Simulation summary

| Compound | Symmetry | Theory | Atomic volume [Å³/atom] |
|---|---|---|---|
| FrIrF6 | #148 | BEEF-vdW | 20 |